Computed values

The Mg_Hf defect in HfO2 (space group No. 29) (charge -1, spin 1/2, about C1 symmetry, nucleus: O with 3 Hf at 2.02 to 2.21 Å, 2.6 Å from the atom with the most spin) was studied in HSE06 hybrid DFT (remark: this charge is never the stable one; the electron may be partly the host's own), where its isotropic ¹⁷O HFCC equals -12.6 MHz, its ¹⁷O dipolar hyperfine coupling T (A∥ = a_iso + 2T) equals -11.6 MHz, its ¹⁷O quadrupole coupling constant equals 1.98 MHz, its asymmetry of the EFG tensor equals 0.58, its Voronoi atomic spin population ρ equals 0.065 electrons and its local s-channel spin population (PAW-sphere projection) equals 0.002 electrons.
Within PBEsol on HSE06 geometries, the (F_O–Ge_Zr) defect complex in m-O2Zr (charge 0, spin 1/2, on the O site with 3 Zr at a mean 2.09 Å, about C1 symmetry, nucleus: O with 3 Zr at 2.12 to 2.24 Å and 1 Ge at 2.23 Å, 2.23 Å from the atom with the most spin) (remark: this charge is never the stable one) is found to have an isotropic ¹⁷O HFCC of -71.7 MHz, a ¹⁷O dipolar hyperfine coupling T (A∥ = a_iso + 2T) of -14.3 MHz, a ¹⁷O quadrupole coupling constant of -1.83 MHz and a Voronoi atomic spin population ρ of 0.103 electrons.
Within PBEsol on HSE06 geometries, La on Al's site next to interstitial O in alpha-Al2O3 (space group R-3c) (charge +1, spin 1/2, about C1 symmetry, nucleus: O with 1 O at 1.32 Å, 1 Al at 1.78 Å and 1 La at 2.56 Å, part of the defect and with the most spin) is found to have an isotropic ¹⁷O HFCC of -16.2 MHz, a ¹⁷O dipolar hyperfine coupling T (A∥ = a_iso + 2T) of -71.0 MHz, a ¹⁷O quadrupole coupling constant of 13.2 MHz and a Voronoi atomic spin population ρ of 0.394 electrons.